Zn3HgMg3O7 in R3m, no. 160 was studied in DFT (r2SCAN), where its energy of formation equals -1.96 eV/atom.
WAu4 in I4/m (+2% uniaxial strain along [100], other dimensions held) was studied in DFT (LDA), where its density of states within about 0.2 eV of the Fermi level equals 1.014 states/eV per atom.
WAg4O5 in I4/m, no. 87 was studied in DFT-PBEsol, where its volume equals 13.3 Å³/atom.
Within DFT (r2SCAN), AlGa6P6As in R3m, no. 160 is found to have a mean electron mass of 0.34 m_e.
strontium squarate (SrC4O4) in I41/amd, no. 141 was studied in HSE06+BSE, where its binding energy of the lowest direct exciton equals 2.884 eV, its energy of the lowest bright exciton equals 4.375 eV and its refractive index at 589 nm with excitons equals 1.754.
FeAuClBr3 in P1, no. 1 was studied in DFT-PBEsol, where its hole mass (harmonic mean over directions) equals 1.060 m_e and its largest spin moment on one atom equals 3.599 μB.
Within hybrid DFT (HSE06), PbSc4Te3 in Pm-3m, no. 221 is found to have a theoretical band gap of 0.00 eV.
Within DSH+SOC, Zn3Hg2MgTe6 in Pmm2, no. 25 (under 1 GPa) is found to have a theoretical band gap of 1.47 eV.
Within optPBE-vdW, Pd7Fe2 in P-62m, no. 189 is found to have a density of states within about 0.2 eV of the Fermi level of 0.735 states/eV per atom, a spin polarisation near the Fermi level of -42.98 % and a largest spin moment on one atom of 3.154 μB.
Ba2CuPd3Zn4 in C222 was studied in DFT-PBEsol, where its volume equals 20.1 Å³/atom.
In2BaO4 in P21/m, no. 11 (-1.6% isotropic strain within the (100) plane) was studied in DFT-PBEsol, where its hole mass (harmonic mean over directions) equals 1.270 m_e, its energy relative to the unstrained cell equals 5.666 meV/atom and its mean in-plane stress, positive in tension equals -3.487 GPa.
TiAuB in P-3m1 was studied in DFT (LDA) (remark: doubtful: it includes the strain energy of another functional's geometry), where its energy of formation equals -0.70 eV/atom.
yttrium(III) selenide (Y2Se3) in P-3m1, no. 164 was studied in HISS, where its onset of strong absorption (10 per μm) equals 3.024 eV, its reflectance at 589 nm equals 25.75 %, its refractive index at 589 nm equals 3.061, its extinction coefficient at 589 nm equals 0.000, its refractive index at 193 nm equals 2.231 and its extinction coefficient at 193 nm equals 2.118.
Within MS-B86bl, Al4GaSc3N8 in Cm, no. 8 ((010) biaxial strain, ε∥ = +2%, ε⊥ = 0) is found to have a hole mass (harmonic mean over directions) of 1.216 m_e.
Within hybrid DFT (HSE06), lanthanum arsenate (LaAsO4) in I41/amd, no. 141 is found to have a theoretical smallest direct gap of 6.109 eV.
Zn2Ag3Cu3Ba8 in P1, no. 1 was studied in DFT-PBEsol, where its density of states within about 0.4 eV of the Fermi level equals 0.779 states/eV per atom.
Within DFT (r2SCAN), Cs2MoF6 in P-3m1 is found to have a largest spin moment on one atom of 1.696 μB and a median energy of the optical transitions of 12.80 eV.
Within HLE17, XeF4 in I4/m (at 4 GPa) is found to have a hole mass (harmonic mean over directions) of 2.759 m_e.
Within PBEsol+DMFT, GaTiH6 in R-3m, no. 166 is found to have a theoretical band gap of 0.00 eV.
Within PET-OMat-S (machine-learned potential), PbGe3 in P-4m2, no. 115 is found to have an energy of formation of 0.18 eV/atom.
Pb3PdPt2LaCa2 in Amm2, no. 38 was studied in PET-OMat-S (machine-learned potential), where its volume equals 24.5 Å³/atom.
W2S3Se in Cm, no. 8 was studied in GFN1-xTB (tight binding) (remark: doubtful: it relaxed to a cell whose proportions differ from the given one's by over 8%), where its mean electron mass equals 0.70 m_e.
Within DFT-PBEsol, SnAu5 in P2/m, no. 10 is found to have a density of 17.05 g/cm³, a mean distance to the nearest neighbour of 2.880 Å, a lattice constant a of 4.221 Å, a lattice constant b of 4.186 Å, a lattice constant c of 6.405 Å and a β of the conventional cell of 108.3 °. In the lab, SnAu5 (ζ', hcp, R32) shows a density of 17.08 g/cm³.
Within DFT-PBEsol, CoRh5 in P4/mmm, no. 123 (-3% [001] uniaxial strain, lateral dimensions fixed) is found to have a density of states within about 0.4 eV of the Fermi level of 1.338 states/eV per atom, a largest spin moment on one atom of 1.477 μB, an energy relative to the unstrained cell of 15.95 meV/atom and a uniaxial stress, positive in tension of -13.53 GPa.